At the r2SCAN+rVV10 level, the reaction Ru(dmpd)2 → C14H21Ru* + H* (by C-H scission; Ru(dmpd)2 = bis(2,4-dimethylpentadienyl)ruthenium) on Mo (110), bare (surface cell area 1.12 nm²) shows a Bader charge on the reacting Mo atom in the transition state of 0.30 e, a Bader charge on the reacting C atom in the transition state of -0.60 e and a Bader charge on the reacting H atom in the transition state of -0.16 e.